Calculated properties

At the r²SCAN+SOC level, Li2MgSnTe4 [P2/m, no. 10] (remark: doubtful: it includes the strain energy of another functional's geometry) shows a formation energy of -0.7 eV/atom.
At the HSE06 level, SrAl2C2 [P-3m1, no. 164] (+1% equibiaxial strain in (0001)) shows a theoretical band gap of 1.1 eV.
According to r²SCAN, MgSnPAs [I212121] has a theoretical smallest direct gap of 1.367 eV.
According to LC-ωPBE, MgAl2Se4 [I-42m, no. 121] has a theoretical band gap of 7.9 eV.